First-principles data

ωB97M-V/C-PCM//B3LYP-D4 run on the aqueous oxidation of the In-P bond of In(OH)2(H2O)-PH2 (a cluster model of InP) by Cl2, 3 further explicit waters, etchant at 1 mol/L, multistep oxidation (remark: this method missed its lab check; in ωB97M-V/SMD it lies below a neighboring minimum, so is no barrier from that side; includes the metal's uptake of water; the metal may hold too few waters) finished: Gibbs energy of the first transition state relative to the separated reactants (P-Cl forms and Cl-Cl breaks, 25 °C) = -7.8 kJ/mol
rev-vdW-DF2 run on clean Ru(0001), ordered monolayer of the thiol C11H24OS (R-SH → RS* + ½ H2, R = 11-hydroxyundecyl) (remark: this kind of calculation missed its lab check) finished: most favourable monolayer density in terms of energy per molecule (of 3.97, 4.54 and 5.29) = 4.54 molecules/nm²
HSE06 ΔSCF on r2SCAN+rVV10 geometries run on (101̄0) surface of AlN with one NH₂ group bound to each outermost aluminum atom and one hydrogen atom to each outermost nitrogen atom, surface N atom (bonded to H and Al, and to Hf of the adsorbate; accepting an H bond from N; level with the adsorbate-free surface's top heavy atom) beside the adsorbed product of the step N-H* + Hf(NMe2)4 → N-Hf(NMe2)3* + HNMe2, coverage 1.08 per nm² (remark: its lab check passed, but had no case like this; the product may have lower forms) finished: EB(N 1s) (adsorbate-free surface E_vac = 0, calibrated to one experimental line) = 400.15 eV, N 1s BE shift from the substrate signal = -0.79 eV
LAK on r2SCAN geometries run on amorphous InGaZnO4 of low density (5.53 g/cm³), O atom (bonded to 1 In, 1 Ga and 1 Zn; 2.77 Å from the defect) at interstitial H (charge -1; as H on metal; nearest metals In at 1.7 Å, Ga at 2.9 Å, In at 2.9 Å, Ga at 3.4 Å and Ga at 3.5 Å) (remark: such values missed their lab check; a learned potential made the glass; usually not the lowest form at this charge; includes a lasting rearrangement of the glass) finished: ¹⁷O quadrupole coupling C_Q (eQV_zz/h) = 4.63 MHz
HSE06 hybrid DFT run on monoclinic hafnium(IV) oxide, vacancy–fluorine defect pair (V_{O}–F_{O}), charge 0, spin 1/2, on the O site with 4 Hf at a mean 2.20 Å and the O site with 3 Hf at a mean 2.08 Å, about C1 symmetry, nucleus: Hf with 6 O at 2.08 to 2.23 Å, 3.28 Å from the atom with the most spin finished: Voronoi atomic spin population ρ = 0.143 electrons, integrated p spin density inside the atomic PAW sphere = 0.002 electrons, d-projected spin magnetization within the atom's PAW sphere = 0.101 electrons
rev-vdW-DF2//r2SCAN+rVV10 run on amorphous SiO₂ surface bearing 4.1 OH groups per nm², inhibitor layer of ethanol (bound by EtOH + OH* → C2H5O* + H2O), 1.45 nm² cell (remark: r2SCAN+rVV10 missed its lab check on layers' densities and losses; one patch of a glass that a learned potential made; the slab has a lower form; this layer may not form) finished: reaction energy per newly adsorbed molecule as the surface density rises from 0 to 0.7 molecules/nm² = -0.21 eV, reaction energy per newly adsorbed molecule as the surface density rises from 0.7 to 1.4 molecules/nm² = -0.18 eV, reaction energy per newly adsorbed molecule as the surface density rises from 1.4 to 2.1 molecules/nm² = -0.11 eV, reaction energy per newly adsorbed molecule as the surface density rises from 2.1 to 2.8 molecules/nm² = -0.03 eV, reaction energy per newly adsorbed molecule as the surface density rises from 2.8 to 3.4 molecules/nm² = 0.00 eV, reaction energy per newly adsorbed molecule as the surface density rises from 3.4 to 4.1 molecules/nm² = 0.36 eV
transition-state theory on rev-vdW-DF2//r2SCAN+rVV10 run on amorphous Al₂O₃ surface bearing 7.2 OH groups per nm², reaction Mo(CO)6 → Mo(CO)5* + CO at a full inhibitor layer of 1-octanethiol (bound by OctSH + OH* → C8H17S* + H2O; 4.5 per nm²), less one molecule per cell,, 1.11 nm² cell, gas at 10 Pa (remark: not checked against measurements; from a constrained structure, not a true saddle; one patch of a glass that a learned potential made; the slab has a lower form; with estimated vibrations) finished: log10 of the surface reaction rate constant relative to the adsorbed state, k in s⁻¹, T = 250 °C = -29.4
r2SCAN meta-GGA run on a-InGaZnO (In:Ga:Zn = 3:1:2), Zn atom (bonded to 4 O; 3.54 Å from the defect) at interstitial H (charge -1; as H on metal; nearest metals In at 1.8 Å, Ga at 2.2 Å, Zn at 2.3 Å, In at 3.1 Å and In at 3.3 Å) (remark: not checked against measurements; a learned potential made the glass; usually not the lowest form at this charge; without the cell's charged background, about 0.2 eV higher per unit of positive charge; with the core hole its sign may differ) finished: initial-state Zn 1s core-level binding energy shift relative to the Zn average in the defect-free film = -0.28 eV, Zn 1s binding energy shift in the initial-state approximation, relative to the same atom without the defect = -0.09 eV
RPBE//rev-vdW-DF2 run on Mo(OH)Cl/β-Mo₂N(001) (mixed Mo/N termination) (remark: the same calculation in rev-vdW-DF2 missed its lab check) finished: formation energy (reference phases: Mo(s), HCl(g), H₂O(g), H₂(g)) = -1.20 eV
GGA-PBEsol run on interstitial H at the coincidence interface of Si-terminated CoSi2(111) with Ru(0001), one solute atom per 0.86 nm², matched at 7:13 surface cells, rotated by 5.2°, Ru strained by 2% and 2% (remark: the same calculation in r2SCAN missed its lab check; an idealized interface, with no sites tried inside the Ru; the conductor would break within itself first) finished: change in Griffith work of interfacial separation per solute atom (Rice-Wang, negative if embrittling), solute on the ruthenium fracture surface = -0.63 eV
LAK on r2SCAN geometries run on GaAs (space group F-43m) doped with 3.4×10²⁰ cm⁻³ Sn occupying 1.56% of the Ga sublattice, periodic array of neutral dopants, at the undoped r2SCAN lattice, no spin-orbit coupling (remark: not checked against measurements; the Fermi level is uncertain; the sampled k-points may miss some valleys) finished: EF − E_CBM = 0.493 eV
ωB97M-V/C-PCM//B3LYP-D4 run on cleavage of the B–O bond in the borosilicate glass model cluster B(OH)₂–OSi(OH)₃ by aqueous HF in the presence of H₃O⁺, 3 further explicit waters, etchant at 1 mol/L, its parts already together, associative path (remark: this method missed its lab check; the change with temperature is unreliable) finished: log10 of the reaction rate per bond in 1/s from the Eyring equation at 80 °C with the preassociated etchant complex at 1 M = 4.6
optB88-vdW//r2SCAN+rVV10 run on clean Ge(100)-p(2×2) with buckled dimers, BCl3 adsorbed, 1.28 nm² cell (remark: not checked against measurements; the adsorbed molecule has a nearly broken bond) finished: molecular adsorption energy, E(surface + molecule) − E(surface) − E(molecule) = -0.88 eV
HSE06 on r2SCAN geometries run on a-GaZnO (Ga:Zn = 5:1), O atom (of a hydroxyl; neighbours Ga at 1.88 Å (which has 4 O), Ga at 1.99 Å (5 O); H at 0.974 Å; 0.97 Å from the defect) at an O vacancy holding two H (charge +2; as one H on metal and a hydroxyl; the missing O was bonded to 3 Ga; nearest metals Ga at 1.8 Å, Ga at 1.9 Å, Ga at 2.2 Å, Ga at 3.4 Å and Ga at 3.7 Å) (remark: such values missed their lab check; a learned potential made the glass) finished: ¹⁷O quadrupole coupling C_Q (eQV_zz/h) = -6.52 MHz, EFG asymmetry parameter η = 0.68
r2SCAN ΔSCF on r2SCAN+rVV10 geometries run on clean Cu(111), Si atom (bonded to 2 N and 2 C) of intact adsorbed SiMe2(NMe2)2, coverage 1.14 per nm² (remark: not checked against measurements) finished: initial-state part of the Si 2p3/2 shift (relative to Si bonded to 2 N and 2 C in gaseous SiMe2(NMe2)2, after adding the adsorbate-free surface's work function) = 2.44 eV
r2SCAN-D4//ωB97X-D3(BJ) run on gas-phase dissociative ionization e⁻ + HfH(iPr)3 → Hf(iPr)3⁺ (rearranged) + H + 2 e⁻ (remark: not checked against measurements) finished: thermochemical threshold at 0 K = 8.37 eV